Simulation summary

Y5Zn4Al [P4/mmm] | r²SCAN | plasma frequency ωp 3.46 eV | square root of the mean-square Fermi velocity 3.65 ×10⁵ m/s | ρ0 × λ 17.3 ×10⁻¹⁶ Ω m² | min. plasma freq. 3.02 eV | largest intraband plasma frequency 3.66 eV | best-axis ρλ 14.9 ×10⁻¹⁶ Ω m²
Ca2RuPdN [P4/mmm, tetragonal] | r²SCAN | plasma frequency ωp 5.57 eV | square root of the mean-square Fermi velocity 7.32 ×10⁵ m/s | ρ0 × λ 11.9 ×10⁻¹⁶ Ω m² | min. plasma freq. 4.90 eV | largest intraband plasma frequency 6.71 eV | best-axis ρλ 8.19 ×10⁻¹⁶ Ω m²
Sc6C2NS2 [C2/m, monoclinic] | r²SCAN | plasma frequency ωp 2.65 eV | square root of the mean-square Fermi velocity 4.00 ×10⁵ m/s | ρ0 × λ 29.7 ×10⁻¹⁶ Ω m² | min. plasma freq. 2.21 eV | largest intraband plasma frequency 2.99 eV | best-axis ρλ 24.3 ×10⁻¹⁶ Ω m²
Ag8Zn4Bi [I4/mmm, tetragonal] | r²SCAN | plasma frequency ωp 5.00 eV | square root of the mean-square Fermi velocity 7.61 ×10⁵ m/s | ρ0 × λ 16.0 ×10⁻¹⁶ Ω m² | min. plasma freq. 4.96 eV | largest intraband plasma frequency 5.09 eV | best-axis ρλ 14.9 ×10⁻¹⁶ Ω m²
Pd7AuTe2 [I4/mmm, tetragonal] | r²SCAN | plasma frequency ωp 4.38 eV | square root of the mean-square Fermi velocity 4.68 ×10⁵ m/s | ρ0 × λ 14.0 ×10⁻¹⁶ Ω m² | min. plasma freq. 3.86 eV | largest intraband plasma frequency 5.27 eV | best-axis ρλ 10.9 ×10⁻¹⁶ Ω m²
Ni5Ir [P-62m, hexagonal] | r²SCAN | plasma frequency ωp 4.66 eV | square root of the mean-square Fermi velocity 2.84 ×10⁵ m/s | ρ0 × λ 9.12 ×10⁻¹⁶ Ω m² | min. plasma freq. 4.29 eV | largest intraband plasma frequency 4.83 eV | best-axis ρλ 8.10 ×10⁻¹⁶ Ω m²
HfTiSi4 [Amm2, orthorhombic] | r²SCAN | plasma frequency ωp 2.86 eV | square root of the mean-square Fermi velocity 5.06 ×10⁵ m/s | ρ0 × λ 31.5 ×10⁻¹⁶ Ω m² | min. plasma freq. 1.97 eV | largest intraband plasma frequency 3.49 eV | best-axis ρλ 21.7 ×10⁻¹⁶ Ω m²
Mg2PtSn2 [C2/m, monoclinic] | r²SCAN | plasma frequency ωp 4.45 eV | square root of the mean-square Fermi velocity 6.86 ×10⁵ m/s | ρ0 × λ 18.7 ×10⁻¹⁶ Ω m² | min. plasma freq. 3.44 eV | largest intraband plasma frequency 5.23 eV | best-axis ρλ 14.8 ×10⁻¹⁶ Ω m²
Pt2Cu5 [C2/m, monoclinic] | r²SCAN | plasma frequency ωp 5.57 eV | square root of the mean-square Fermi velocity 7.16 ×10⁵ m/s | ρ0 × λ 11.9 ×10⁻¹⁶ Ω m² | min. plasma freq. 5.31 eV | largest intraband plasma frequency 6.07 eV | best-axis ρλ 10.8 ×10⁻¹⁶ Ω m²
Hf3ZrAg2 [P4mm] | r²SCAN | plasma frequency ωp 3.53 eV | square root of the mean-square Fermi velocity 4.91 ×10⁵ m/s | ρ0 × λ 21.0 ×10⁻¹⁶ Ω m² | min. plasma freq. 3.28 eV | largest intraband plasma frequency 3.65 eV | best-axis ρλ 19.4 ×10⁻¹⁶ Ω m²
La2ScRh4As3 [P-4m2, tetragonal] | r²SCAN | plasma frequency ωp 2.10 eV | square root of the mean-square Fermi velocity 2.27 ×10⁵ m/s | ρ0 × λ 28.1 ×10⁻¹⁶ Ω m² | min. plasma freq. 1.68 eV | largest intraband plasma frequency 2.28 eV | best-axis ρλ 24.1 ×10⁻¹⁶ Ω m²
Mg3FeRh4 [Pmmm, orthorhombic] | r²SCAN | plasma frequency ωp 4.46 eV | square root of the mean-square Fermi velocity 5.82 ×10⁵ m/s | ρ0 × λ 15.4 ×10⁻¹⁶ Ω m² | min. plasma freq. 2.27 eV | largest intraband plasma frequency 6.11 eV | best-axis ρλ 8.47 ×10⁻¹⁶ Ω m²
La4InGe [P21/m, monoclinic] | r²SCAN | plasma frequency ωp 1.64 eV | square root of the mean-square Fermi velocity 2.28 ×10⁵ m/s | ρ0 × λ 45.3 ×10⁻¹⁶ Ω m² | min. plasma freq. 1.49 eV | largest intraband plasma frequency 1.76 eV | best-axis ρλ 38.1 ×10⁻¹⁶ Ω m²
Sc2ZrRh [Imm2, orthorhombic] | r²SCAN | plasma frequency ωp 3.98 eV | square root of the mean-square Fermi velocity 3.90 ×10⁵ m/s | ρ0 × λ 13.3 ×10⁻¹⁶ Ω m² | min. plasma freq. 3.14 eV | largest intraband plasma frequency 5.04 eV | best-axis ρλ 9.30 ×10⁻¹⁶ Ω m²
Hf3Ni8Cu [R3m, rhombohedral] | r²SCAN | plasma frequency ωp 2.52 eV | square root of the mean-square Fermi velocity 2.02 ×10⁵ m/s | ρ0 × λ 17.3 ×10⁻¹⁶ Ω m² | min. plasma freq. 2.12 eV | largest intraband plasma frequency 2.70 eV | best-axis ρλ 15.1 ×10⁻¹⁶ Ω m²
Sc6CoIr5 [Cmmm] | r²SCAN | plasma frequency ωp 3.44 eV | square root of the mean-square Fermi velocity 6.22 ×10⁵ m/s | ρ0 × λ 27.8 ×10⁻¹⁶ Ω m² | min. plasma freq. 3.39 eV | largest intraband plasma frequency 3.52 eV | best-axis ρλ 26.9 ×10⁻¹⁶ Ω m²